| compound | symmetry | system | method | remark | result |
|---|---|---|---|---|---|
| Ga₄CdAs₄Se(112̄3) surface | R3m | - | r²SCAN+rVV10 | may be polar | surface energy γ 0.90 J/m² |
| Nb₂TaLi | Cmmm | - | Meep, on r²SCAN | - | photomask dense-line image contrast 91.4 %; reticle-induced offset in best focus between two pitches 11.4 nm |
| 1T-HfSe₂ | - | temperature: 300, doping: 20 | r²SCAN with spin-orbit coupling | - | electron m*_cond at n = 10²⁰ cm⁻³ and 300 K 0.54 m₀; peak thermoelectric power factor (PF) for electrons at 300 K with a constant relaxation time of 10 fs 25.2 μW/(cm K²); peak thermoelectric power factor (PF) for electrons along the most favorable axis at 300 K with a constant relaxation time of 10 fs 37.8 μW/(cm K²); transport effective mass of holes for p = 10²⁰ cm⁻³ at 300 K 0.49 m₀; power factor S²σ at optimal hole doping at 300 K for a relaxation time of 10 fs 8.4 μW/(cm K²); maximum p-type power factor along the best axis at 300 K (τ = 10 fs) 8.5 μW/(cm K²) |
| Sc₄SbS₃(202̄1) surface | P6₃/mmc | - | r²SCAN | - | surface energy γ 0.99 J/m² |